FeCoNi₃ intermetallic (Cm, monoclinic); HSE06; heat of formation -0.16 eV atom⁻¹
Zr₆PtPd intermetallic (Pm-3, cubic), point defect Ti_Zr, substituted fraction x = 1/24; PBEsol; average DOS within approximately ±0.4 eV of the Fermi level 1.119 states/eV per atom
lanthanum zirconium titanium silicide La₄ZrTi₃Si₄ (I-42m, tetragonal); SCAN+rVV10; average volume per atom 23.0 Å³ per atom
V₃Cr₅ intermetallic (Im-3m, cubic), point defect Ni_Cr (next to 8 Cr), substituted fraction x = 1/20; PBEsol; energy of substitution 0.64 eV